Crystal  Symmetry  Functional  Hole-polaron mass m_pol [m_e]
BeSe₂Zn  I4̄2d  r2SCAN  0.76
P₃SbSn₂Zn₂  C2  r2SCAN+rVV10 and r2SCAN  0.25
SrGaSbO  P63mc  r2SCAN  0.52
La11Y5O24  C2  r2SCAN  5.3
LiSe₂Y  R3̄m  r2SCAN  2.0
Cu2CdGeSe3S  Cm  r2SCAN  0.62
MgS₄ScY  Imma  r2SCAN  1.8
Ga₂MgS₄  I4̄  r2SCAN  2.2